Computed values

HSE06-D3(BJ)//r²SCAN+rVV10 gives the reaction Zr(NMe2)4 → Zr(NMe2)3* + NMe2* (dissociative adsorption) on bare monoclinic HfO2(-111) (1.31 nm² cell) (remark: not checked against measurements; other bonds change too) a reaction energy (from the separated reactants to the product) of -3.47 eV.
optB88-vdW//rev-vdW-DF2 predicts that C2H4(a) → CH2CH(a) + H(a) on the Rh(100) facet (remark: not checked against measurements) has a reaction energy (each species adsorbed separately) of -0.06 eV.
RPBE//r²SCAN+rVV10 predicts that the etch step (*Si)2(*SiH)SiCl + Cl(g) → (*Si)(*SiH)SiCl2 + *Si• (Cl• breaking the Si-Si back bond) on Si(100)-(2×1), with one H on each dimer atom (1.18 nm² cell) (remark: not checked against measurements; without the halogen atom's spin-orbit coupling) has a reaction energy (from the separated reactants to the product) of -1.14 eV.
rev-vdW-DF2//r²SCAN+rVV10 gives the reaction HCl(g) → Cl* + H* (dissociative adsorption; Cl goes to the In adatom and H to the N rest atom) at an adatom and the nearest rest atom (bare In and bare N) on InN (000-1) surface, 2×2, In adatoms, otherwise adsorbate-free (1.30 nm² cell) (remark: not checked against measurements) a reaction energy (from the separated reactants to the product) of -3.42 eV.
HSE06-D3(BJ)//r²SCAN+rVV10 with a ωB97M-V cluster correction predicts that the reaction O-H* + Si2Cl6 → O-Si(SiCl3)Cl2* + HCl (first ligand exchange; SiCl3 = trichlorosilyl) on dried amorphous SiO2, with strained, exposed Si and 1.4 free OH per nm² (1.45 nm² cell) (remark: not checked against measurements; one patch of a glass that a learned potential made) has a reaction energy (from the separated reactants to the separated products) of -0.97 eV and a reaction energy (from the separated reactants to the adsorbed products, before desorption) of -0.72 eV.
rev-vdW-DF2 gives the reaction Ir(cod)(Cp)* → Ir(Cp)* + cod* on Ir(211) (cod: 1,5-cyclooctadiene) (remark: this method puts whole depositions too far uphill; an adsorbate's ring lies on the surface, and has nearly left its metal) a reaction energy (each species adsorbed separately) of -1.72 eV.
optB88-vdW//rev-vdW-DF2 gives the reaction Cu(hfac)2* → Cu(hfac)* + hfac* on Al/Cu-terminated θ-CuAl2(101) (hfac: hexafluoroacetylacetonate) (remark: this method puts whole depositions too far uphill; a bond is so stretched that an adsorbate may be little more than its pieces; the surface itself rearranges) a reaction energy (each species adsorbed separately) of -1.48 eV.
RPBE//rev-vdW-DF2 predicts that the reaction SiH3CH3* → CH3* + SiH3* on Co/Si-terminated CoSi(100) precovered with 0.6 iPr-dad per nm² (1.56 nm² cell, iPr-dad: 1,4-diisopropyl-1,4-diazabutadiene) (remark: not checked against measurements; an adsorbed state may be short-lived; it may split as it lands) has a reaction energy (each species adsorbed separately) of 0.08 eV.